First-principles data

Formula, Space group, Case, Method, Remark, Result
product complex of the gas-phase ligand exchange Ni(acac)2 + Al(CH3)2Cl → Ni(acac)Cl + Al(acac)(CH3)2, -, triplet; acac: acetylacetonate, PW6B95-D3(BJ)//ωB97X-D3(BJ), not checked against measurements; a ground state's spin is unsure, enthalpy at 298 K relative to the separated reactants -143.6 kJ/mol
amorphous form of InGaZnO4, -, "H atom (neighbours In at 1.84 Å (which has 4 O), In at 1.96 Å (5 O); nearest O at 2.62 and 2.68 Å) at an O vacancy holding two H (charge 0; as one H on metal and a hydroxyl; the missing O was bonded to 3 In; nearest metals In at 2.0 Å, In at 2.2 Å, In at 2.3 Å, Zn at 3.0 Å and In at 3.2 Å)", HSE06 on r2SCAN geometries, "such values missed their lab check, which had only other elements; a learned potential made the glass; includes a lasting rearrangement of the glass", quadrupole coupling C_Q of ²H 0.062 MHz; field-gradient asymmetry η 0.17
F_O defect in a-Ga-Zn-O (Ga/Zn = 5/1), -, mean over 3 sites with 2 Ga + 1 Zn around the replaced O, DFT-HSE06, a learned potential made the glass; not checked against measurements; the sites that gave a value needn't be typical, "reaction energy of filling the O vacancy (negative if favourable) (from ½F2, charge 0 when empty and +1 when filled, Fermi level at the conduction band minimum) -3.38 eV; reaction energy of filling the O vacancy (negative if favourable) (from ½F2, charge +2 when empty and +1 when filled, Fermi level at the conduction band minimum) -4.93 eV"
amorphous Ga-Zn oxide (Ga:Zn = 1:2), -, "Zn atom (neighbours O at 1.85, 1.88 and 1.92 Å; nearest metal Ga at 3.01 Å), defect-free, quenched sample 5", HSE06 ΔSCF on r2SCAN geometries, not checked against measurements; a learned potential made the glass, core-level Zn 2p binding-energy shift (relative to its element's mean in the defect-free film) 0.28 eV
gaseous Cr(CO)5(OH2), -, name: aquapentacarbonylchromium, ωB97M-V//ωB97X-D3(BJ), not checked against measurements; the double hybrid and the other functionals disagree, vertical ionization energy 7.37 eV; vertical electron affinity 0.55 eV
a single Ag adatom at a B step (with a triangular microfacet) of Pd(111), -, -, transition-state theory on PBEsol, "the same calculation in r2SCAN+rVV10 missed its lab check on barriers; the program warned about an electronic state; only a scale, as the barrier is under 3 kT", rate per path of hopping on the terrace (100 °C) 1e+11 s⁻¹; rate per path of hopping on the terrace (250 °C) 2.1e+11 s⁻¹; rate per path of hopping on the terrace (400 °C) 3.2e+11 s⁻¹
HfSiO4, I41/amd, "Ni on Hf's site, charge -2, spin 1, about C2v symmetry, nucleus: O with 1 Si at 1.61 Å, 1 Hf at 2.16 Å and 1 Ni at 2.20 Å, 2.2 Å from the atom with the most spin, mean of 2 alike", r2SCAN on HSE06 geometries, -, net spin on the atom (in its Voronoi cell) 0.022 electrons
"Li+Sc co-substituted rocksalt ZnO (cation-site fractions: 16.7% Li, 16.7% Sc)", -, "stress-free, one quasi-random Zn32Li8Sc8O48 cell", HSE06 on r2SCAN+rVV10 geometries, this method missed its lab check, calculated band gap (counting any defect levels) 3.72 eV